Simulation summary

HISS+SOC run on SrZrP2O8 (P-3, #147) finished: electron effective mass = 0.80 m_0
HSE06 run on AgInTe2O8 (C2/m, #12) finished: electron effective mass = 0.42 m_0